{"formula": "Y4N3", "sg": "No. 166", "xc": "r2SCAN, for the best-conducting or the mean polarisation", "remark": "above a zero of ε1 at 1.98 eV that is too damped to count", "lowest plasmon energy for the most conductive or the average polarisation [eV]": 12.70}
{"formula": "Ag3BiSe4", "sg": "C2/m", "xc": "r2SCAN+rVV10, for the best-conducting or the mean polarisation", "remark": "above a zero of ε1 at 1.77 eV that is too damped to count", "lowest plasmon energy for the most conductive or the average polarisation [eV]": 15.57}
{"formula": "Na12LiIn6", "sg": "No. 148", "xc": "r2SCAN+rVV10, for the best-conducting or the mean polarisation", "lowest plasmon energy for the most conductive or the average polarisation [eV]": 9.34}
{"formula": "Mg2Ni3Zn", "sg": "No. 166", "xc": "r2SCAN, for the best-conducting or the mean polarisation", "lowest plasmon energy for the most conductive or the average polarisation [eV]": 12.48}
{"formula": "Ho4NiGa12", "sg": "No. 229", "xc": "r2SCAN, for the best-conducting or the mean polarisation", "lowest plasmon energy for the most conductive or the average polarisation [eV]": 14.60}
{"formula": "TaNi4Al3", "sg": "No. 166", "xc": "r2SCAN, for the best-conducting or the mean polarisation", "remark": "above a zero of ε1 at 1.20 eV that is too damped to count", "lowest plasmon energy for the most conductive or the average polarisation [eV]": 18.40}
{"formula": "ZrIr3Si2", "sg": "C2/m", "xc": "r2SCAN+rVV10, for the best-conducting or the mean polarisation", "remark": "above a zero of ε1 at 0.56 eV that is too damped to count", "lowest plasmon energy for the most conductive or the average polarisation [eV]": 22.24}
{"formula": "LuIr7", "sg": "No. 225", "xc": "r2SCAN, for the best-conducting or the mean polarisation", "lowest plasmon energy for the most conductive or the average polarisation [eV]": 14.08}
{"formula": "TbCu2Al3", "sg": "No. 191", "xc": "r2SCAN, for the best-conducting or the mean polarisation", "remark": "above a zero of ε1 at 0.85 eV that is too damped to count", "lowest plasmon energy for the most conductive or the average polarisation [eV]": 15.11}
{"formula": "Zr5InBi3", "sg": "No. 193", "xc": "r2SCAN+rVV10, for the best-conducting or the mean polarisation", "remark": "above a zero of ε1 at 0.43 eV that is too damped to count", "lowest plasmon energy for the most conductive or the average polarisation [eV]": 16.46}
{"formula": "Sc4Mg3Cu", "sg": "No. 123", "xc": "r2SCAN, for the best-conducting or the mean polarisation", "remark": "above a zero of ε1 at 3.99 eV that is too damped to count", "lowest plasmon energy for the most conductive or the average polarisation [eV]": 12.25}
{"formula": "Ni7ZnAs2", "sg": "No. 139", "xc": "r2SCAN, for the best-conducting or the mean polarisation", "remark": "above a zero of ε1 at 5.10 eV that is too damped to count", "lowest plasmon energy for the most conductive or the average polarisation [eV]": 17.08}